Calculated properties

CsLuCdTe₃ in #63 was studied in r2SCAN+rVV10, where its isochoric specific heat at 298 K equals 0.183 J/(g K).